NaBi3 [P63/mmc], neutral Bi vacancy, 24-atom cell by rev-vdW-DF2 -> density of states within about 0.4 eV of the Fermi energy 0.445 states/eV per atom
hexagonal Fe1 Pd1 [P63/mmc] by DFT (PBEsol) -> density of states within about 0.4 eV of the Fermi energy 0.966 states/eV per atom, electron spin polarization in an energy window around E_F -62.03 %, highest spin magnetic moment among all atomic sites 2.840 μ_B; vs experiment: Fe1 Pd1 (CuAuI type, P4/mmm): ordered moment = 2.85 μB (for Fe)
tetragonal Co2 Ge2 La1 [I4/mmm] by DFT (PBEsol) -> density of states within about 0.4 eV of the Fermi energy 0.837 states/eV per atom
cubic Hg1 Pt1 Sn1 [F-43m], nickel-for-platinum substitution, 1/8 substitution by DFT (PBEsol) -> density of states within about 0.4 eV of the Fermi energy 0.434 states/eV per atom
rhombohedral Mo3 Ta1 [R-3m] by optB88-vdW -> density of states within about 0.4 eV of the Fermi energy 0.532 states/eV per atom
hexagonal Nb1 Ti5 [P6/mmm], neutral niobium on the titanium site (14-fold site), 36-atom supercell by r2SCAN meta-GGA -> density of states within about 0.4 eV of the Fermi energy 1.176 states/eV per atom
cubic Li2 Sr1 [Fd-3m], sodium-for-strontium substitution, 1/16 substitution by r2SCAN meta-GGA -> density of states within about 0.4 eV of the Fermi energy 0.712 states/eV per atom
cubic C3 Ge1 Si4 [P-43m] by r2SCAN+D3(BJ) (remark: doubtful) -> density of states within about 0.4 eV of the Fermi energy 0.089 states/eV per atom
monoclinic Si4 Ti1 Zr1 [P2/c] by vdW-DF-C09 -> density of states within about 0.4 eV of the Fermi energy 0.368 states/eV per atom
trigonal C2 Mo1 W1 [P-3m1], oxygen-for-carbon substitution, 1/18 substitution by DFT (PBE) -> density of states within about 0.4 eV of the Fermi energy 0.263 states/eV per atom
Hf4Ti3IrSi8 [Pm] by r2SCAN meta-GGA -> density of states within about 0.4 eV of the Fermi energy 0.416 states/eV per atom
SnSi3C2Ge2 [P3m1], neutral Ge-on-Sn antisite, 32-atom cell by r2SCAN meta-GGA (remark: doubtful) -> density of states within about 0.4 eV of the Fermi energy 0.097 states/eV per atom
tetragonal Al2 As1 N1 [P-4m2] by DFT (PBEsol) -> density of states within about 0.4 eV of the Fermi energy 0.207 states/eV per atom
Pt2GeSi [Pmc21], Sb substituting for Si, under +1% of biaxial strain in the (001) plane (on the ordered crystal's own axes), 25% Sb by MS2 -> density of states within about 0.4 eV of the Fermi energy 0.287 states/eV per atom
B20 NiSi, neutral interstitial carbon atom, 32-atom supercell by DFT-LDA -> density of states within about 0.4 eV of the Fermi energy 0.343 states/eV per atom
HfTiNbN3 [C2], As substituting for N (site 2 of 3), 1 in 15 by r2SCAN meta-GGA -> density of states within about 0.4 eV of the Fermi energy 0.361 states/eV per atom